Crystal	System	Theory	Remark	Result
4H-SiC	O atom occupying a C lattice site, 4H polytype, charge +1, spin 1/2, on the hexagonal site of C, about Cs symmetry, nucleus: C with 4 Si at 1.88 to 1.89 Å, 4.59 Å from the atom with the most spin	PBEsol on HSE06 geometries	-	isotropic ¹³C hyperfine coupling a 16.1 MHz; axial ¹³C hyperfine coupling b (A∥ = a + 2b) 1.60 MHz; net spin on the atom (in its Voronoi cell) 0.017 electrons
diamond (C)	interstitial C, charge -1, spin 1/2, about C2v symmetry, nucleus: C with 3 C at 1.30 to 1.40 Å, part of the defect, 1.3 Å from the atom with the most spin	r2SCAN on HSE06 geometries	in a test radical the isotropic part was over 25% off the all-electron value	isotropic ¹³C hyperfine coupling a -29.6 MHz; axial ¹³C hyperfine coupling b (A∥ = a + 2b) -2.46 MHz